{"formula": "GeSi3O8", "sg": "C2", "case": "gallium on the silicon site (site 1 of 2), 1 in 12", "xc": "PBEsol", "total spin magnetic moment of the cell [μ_B]": 1, "largest local spin magnetic moment μ_spin [μ_B]": 0.131}
{"formula": "Mg6Se2STe3", "sg": "P-62m", "xc": "PET-OMAD-S (machine-learned potential)", "bulk modulus B [GPa]": 56}
{"formula": "CoNi2Si6", "sg": "Immm", "case": "neutral C interstitial, 36-atom cell", "xc": "PBEsol", "density of states within about 0.4 eV of the Fermi energy [states/eV per atom]": 0.207}
{"formula": "BiSbTe2", "sg": "P3m1", "case": "neutral missing antimony atom (site 3 of 3), 36-atom cell, from the pure elements", "xc": "PBE+D3(BJ)", "remark": "doubtful", "energy of formation [eV]": 2.06}